Computed values

[r2SCAN] In on Hf's site near the interface of amorphous HfO2 on amorphous In2O3, 0.4 Å into the amorphous HfO2 from interface 1, at a site bonded to 6 O (remark: one site in one model; a metastable level in HSE06; involves a charge at which the stack's own anions bond to each other; the same calculation in HSE06 missed its lab check): transition level above valence band of amorphous In2O3 (+1/0) = 0.78 eV